| crystal | symmetry | observed | method | remark | result |
|---|---|---|---|---|---|
| Zn4B6O12S | I-43m | - | DFT-HSE06 | - | computed band gap Eg 6.54 eV |
| O6TeTiZn | #149 | - | DFT-r2SCAN | - | electronic part of the relative permittivity at the r²SCAN level 4.71 |
| Br5Pr2 | #11 | - | r2SCAN+rVV10 | - | formation energy per atom -2.11 eV/atom |
| CsIn2GaTh3Te3 | C2/m | - | r2SCAN+rVV10 | - | bulk modulus B 37 GPa |
| FeHf5Sb2 | #140 | - | DFT-r2SCAN | - | bulk modulus B 120 GPa |
| Cd2Cr3IrSe8 | #212 | - | DFT-r2SCAN | - | modulus of rigidity (G) 29 GPa; modulus of elasticity in tension 77 GPa |
| Ca3LiMg3S8Y | #166 | - | DFT-r2SCAN | - | hydrogenic donor binding energy 49.5 meV; donor Bohr radius 10.3 Å; static dielectric constant for point-charge screening 14.0 |
| cubic antiperovskite CuNNi3 | - | - | DFT-r2SCAN | - | average volume per atom 10.1 Å3/atom |
| Co5O8 | #164 | - | r2SCAN+U+rVV10 | the magnetic order is undecided | maximum on-site magnetic moment 2.44 Bohr magnetons; net magnetization 0.03 T; energy advantage of parallel spin alignment over the best alternative arrangement -17 meV per magnetic atom |
| LuAlO3 | Ia-3 | - | DFT-r2SCAN | - | average volume per atom 11.3 Å3/atom |
| hcp Ru | P63/mmc | density 12.4 g/cm³ (hcp, 293 K), cohesive energy 650 kJ/mol (sublimation enthalpy) | DFT-r2SCAN | - | D_calc 12.44 g cm⁻³; signed distance to the hull of all other phases (positive above) 1 meV per atom; E_coh 6.30 eV/atom; total density of states (TDOS) at EF 0.77 per eV per atom |
| In2Se3 | #9 | - | the study of doping limits (r2SCAN+rVV10, against HSE06's band edges) | - | p-type dopability limit above the valence band edge 0.12 eV; n-type Fermi-level limit below EC -0.56 eV |
| α-AsGaO4 | - | - | DD-r2SCANH with spin-orbit coupling | - | computed band gap Eg 7.46 eV |
| AlF12LiSn2 | #2 | - | DD-r2SCANH with spin-orbit coupling | - | computed band gap Eg 11.02 eV |
| In16PbS16Se7 | #5 | - | HSEsol | - | formation energy per atom -0.59 eV/atom |
| CsHf6N7O2 | #12 | - | r2SCAN+rVV10 | - | computed band gap Eg 2.87 eV |